DFT results

formula & symmetry & case & functional & remark & conduction band minimum below the vacuum level [eV] \\
\hline
SnGeO4 & P21/c & (010) surface, 7.0 Å film & GGA-PBEsol & - & 6.4 \\
rhombohedral MgGeSi$_2$O$_6$ & R3, #146 & sheet, 1-layer & HSE06@PBE & doubtful & 0.8 \\
In2AlAsSb2 & P3m1 & (11-20) surface, 6.6 Å film & GGA-PBE & - & 4.4 \\
WSSe & R3m & sheet, 2 layers & PBEsol+D3(BJ)-ATM & doubtful & 3.3 \\